Computed values

crystal  symmetry  system  functional  remark  magnetization M [Bohr magnetons per atom]  observed
TiPdCoGa  F-43m  -  HSE06  -  0.48  -
TlErTe2  R-3m  -  LDA  not the ground state  0.68  -
Fe3PbSb2  P-6m2  -  LDA  -  1.23  -
Ti$_{2}$Au$_{4}$Ni$_{2}$B  No. 139  -  LDA  -  0.06  -
Hf2TaVS4Se4  C2/m  -  optB86b-vdW  -  0.16  -
Rb2NiBr5  I4mm  on the lattice of Cs2NiBr5  HSE06  -  0.12  -
FeNi$_{5}$  No. 189  -  HSE06  -  1.30  -
MnSn  P6/mmm  -  HISS  -  2.07  -
manganese disilicide  No. 123  -  r2SCAN  -  0.25  -
CrLi8  I4/mmm  -  HSEsol  -  0.57  -
CaCoCu₂  #160  -  SOGGA  -  0.23  -
VRh2Sn  I4/mmm  -  r2SCAN+SOC  -  0.47  -
Ti$_{2}$CrN  No. 166  -  r2SCAN  -  0.50  -
FeCo2Sn4  I4/mmm  -  r2SCAN  -  0.42  -
Pt2Fe7  P-31m  -  HSEsol  -  2.45  -
FeCo$_{5}$  No. 189  -  r2SCAN  -  1.89  -
NbVRh$_{2}$Pt$_{2}$Zn$_{2}$  No. 21  -  PBEsol+SOC  -  0.06  -
paramontroseite VO2  Pnma  +2% biaxial strain in the (001) plane, other dimensions held  HSE06  -  0.33  -
CsCl-type CoSi  Pm-3m  -0.5% uniaxial strain along [001]  HSE06  -  0.47  -
A15 iron  -  +2.4% biaxial strain in the (001) plane  PBEsol+SOC  doubtful: the result may owe much to the strain of another method's geometry  2.45  unstrained Fe (Im-3m): saturation moment per atom 2.221 μB (extrapolated to 0 K)
Ti2CuIn  P4/mmm  -  PBEsol  -  0.12  -
Mn3HgTe4  P1  +3% uniaxial strain along [010]  PBEsol+U  -  0.00  -
MgRhF$_{6}$  No. 148  -  HSE06  -  0.12  -
InTiAl$_{2}$Sb$_{4}$  No. 82  -  r2SCAN  -  0.12  -
MnRu2Sn  P4/mmm  -  HSE06  -  0.90  -
BaCoNiAs$_{2}$  No. 119  on the lattice of BaCoNiP2  r2SCAN  -  0.29  -
Mn$_{2}$SiSe$_{4}$  No. 65  -  TM  -  0.00  -
Fe$_{2}$Sb$_{2}$O$_{7}$  No. 12  -  r2SCAN  not the ground state  0.74  -
Zr$_{2}$TiAuN  No. 123  -  r2SCAN  -  0.21  -
triiron aluminide  No. 225  -  MVS  -  1.85  saturation moment per atom 1.3 μB
Sc$_{2}$TiZn$_{6}$  No. 191  -  r2SCAN  -  0.15  -
ordered LaCo$_{2}$Sb$_{1.5}$As$_{0.5}$  No. 38  -  HSE06  doubtful: it relaxed to a cell whose proportions differ from the given one's by over 8%  0.75  -